PBE predicts that C₅Pb₂Si₃ (P3m1) (fixed Sn₂Si₃C₅ cell) has a mean nearest-neighbour distance of 1.950 Å and a mean distance d_avg of the 4 nearest atoms from the Pb site of 2.154 Å.